Simulation summary

HSE06 ΔSCF on r2SCAN+rVV10 geometries gives a C atom (bonded to 3 H and S) of intact adsorbed MeSO3H on SiO2 (amorphous, dried, strained and exposed Si, free OH: 1.4/nm²) (coverage 0.69 per nm²) (remark: not checked against measurements; one small patch, and a learned potential made the glass; the surface is metastable, as it has a lower form; at best metastable, as a reacted form is lower) a C 1s binding energy shift with respect to C bound to 3 H and one S in gaseous methanesulfonic acid of 0.11 eV.